DFT results

[r2SCAN meta-GGA] Ca2ClF3 (space group R3m) (remark: doubtful: it includes the strain energy of another functional's geometry): formation energy = -3.8 eV per atom